{"formula": "MgO", "case": "Li_{Mg}, charge +1, spin 1, about Cs symmetry, nucleus: O with 5 Mg at 2.07 to 2.15 Å and 1 Li at 2.15 Å, 2.94 Å from the atom with the most spin", "xc": "PBEsol on HSE06 geometries", "remark": "HSE06, which gave the structure, may spread the hole too far", "isotropic ¹⁷O hyperfine coupling a [MHz]": -3.02, "axial ¹⁷O hyperfine coupling b (A∥ = a + 2b) [MHz]": -7.65, "quadrupole coupling eQVzz/h of ¹⁷O [MHz]": -1.61, "net spin on the atom (in its Voronoi cell) [electrons]": 0.151}
{"formula": "lone gallium atom on a free-standing one-layer 1T-ZrS2 membrane with two S vacancies, one in each face and as near each other as possible", "xc": "r2SCAN+rVV10", "remark": "this method missed its lab check; the empty opening is metastable", "binding energy (at its deepest site, against the free atom, positive if bound) [eV]": 2.36, "energy relative to bulk Ga (at its deepest site) [eV]": 0.67, "energy relative to an adatom on the pristine sheet (at its deepest site) [eV]": 0.12}
{"formula": "amorphous Al2O3/bixbyite In2O3(001) interface with one nearby O atom replaced by N", "case": "site in bixbyite In2O3, depth 2.5 Å, origin at interface 1", "xc": "TASK", "remark": "one site in one model; a metastable level in HSE06; includes a wider rearrangement of the stack; the same calculation in HSE06 missed its lab check", "transition level above valence band of bixbyite In2O3 (+3/+2) [eV]": 0.70, "transition level above valence band of bixbyite In2O3 (+2/+1) [eV]": 0.92}
{"formula": "amorphous In2O3", "case": "In atom (bonded to 6 O; 3.44 Å from the defect) at an O vacancy holding one H (charge +1; as H on metal; the missing O was bonded to 3 In; nearest metals In at 2.1 Å, In at 2.2 Å, In at 2.3 Å, In at 3.1 Å and In at 3.2 Å)", "xc": "r²SCAN", "remark": "such values missed their lab check, which had only other elements; a learned potential made the glass", "quadrupole coupling C_Q of ¹¹⁵In [MHz]": -204, "field-gradient asymmetry η": 0.27}
{"formula": "the second transition state in the aqueous cleavage of the Si-N bond of Si(CH2SiH3)(OH)2-NHSiH3 (a cluster model of SiCN) by F⁻ with NH4⁺", "case": "3 further explicit waters, etchant at 1 mol/L, its parts already together, associative path; at this point: H transfer", "xc": "B3LYP-D4/C-PCM", "Si-N distance (bond to the leaving group) [Å]": 1.898, "magnitude of the imaginary frequency [cm-1]": 1122}
{"formula": "FeCl2(10-14)", "case": "reaction Fe* + 2 Cl* + pyridine(g) → Fe vacancy + FeCl2(py)(g) (py = pyridine) at a top Fe atom (originally bonded to 5 Cl), in-plane supercell area: 1.50 nm2", "xc": "HSE06-D3(BJ)//r2SCAN+rVV10", "remark": "not checked against measurements; includes a rearrangement of the surface; the vacancy's form may be peculiar to r2SCAN+rVV10", "overall reaction energy per atom removed [eV]": 2.15}
{"formula": "AlN", "case": "Zn_{Al}–Va_{Al} pair, ground-state configuration in each charge state", "xc": "r²SCAN", "remark": "the pair may not be bound; not checked against measurements", "lowest principal value of the elastic dipole (positive if it expands the crystal) (charge -2, Fermi level at the valence band top) [eV]": -3.8, "middle principal value of the elastic dipole (positive if it expands the crystal) (charge -2, Fermi level at the valence band top) [eV]": 17.4, "highest principal value of the elastic dipole (positive if it expands the crystal) (charge -2, Fermi level at the valence band top) [eV]": 20.8}
{"formula": "zinc blende SiC", "case": "Rh_{Si}, total magnetic moment 0 μB for q = +1 and 1 μB for q = 0", "xc": "HSE", "mass-weighted displacement ΔQ between the charge states (+1/0) [amu^½ Å]": 0.73, "largest displacement of an atom between the charge states (+1/0) [Å]": 0.06}
{"formula": "the reaction MoI4(g) + 4 SiH3Cl(g) → MoSi2(s) + 2 SiCl2(g) + 6 H2(g) + 2 I2(g)", "xc": "rev-vdW-DF2", "remark": "this method missed its lab check, putting depositions too far uphill", "electronic reaction energy [eV]": 1.79, "reaction free energy with each gas at 1 bar (200 °C) [eV]": -1.09, "reaction free energy with each gas at 1 bar (300 °C) [eV]": -1.63, "reaction free energy with each gas at 1 bar (400 °C) [eV]": -2.17}
{"formula": "bare β-Si3N4 (0001) surface", "case": "O atom (bonded to C, and to Si of the surface; O-C 1.33 Å, O-surface Si 1.71 Å; one of 2 alike) of intact adsorbed dicobalt hexacarbonyl tert-butylacetylene, adsorption density 0.67 nm⁻²", "xc": "HSE06 ΔSCF on r2SCAN+rVV10 geometries", "remark": "its lab check passed, but had no case like this; the surface is metastable, as it has a lower form; partly dissociated, with a bond stretched by over 18%; at best metastable, as a reacted form is lower; a bond of the surface opens; less sure, as electrons probably drifted into a level that the hole pulls down", "core-level O 1s binding energy (from the vacuum level of the adsorbate-free surface, calibrated to one measured line) [eV]": 537.51}
{"formula": "reaction Ru(hfac)2(CO)2(g) + 3/2 CH3OH(g) → Ru(s) + 4 CF3CHO(g) + C2H4(g) + 7/2 CO(g)", "case": "hfac: hexafluoroacetylacetonate", "xc": "r2SCAN+rVV10//rev-vdW-DF2", "remark": "this method missed its lab check, putting depositions too far uphill", "electronic reaction energy [eV]": 7.11, "reaction free energy with each gas at 1 bar (200 °C) [eV]": 1.43, "reaction free energy with each gas at 1 bar (300 °C) [eV]": 0.37, "reaction free energy with each gas at 1 bar (400 °C) [eV]": -0.68}
{"formula": "SiMe4 adsorbed on a free monolayer of WSe2", "case": "not dissociated, surface concentration 0.66E14 cm-2", "xc": "r2SCAN+rVV10", "shortest nonbonded distance from adsorbate H to surface Se [Å]": 3.08}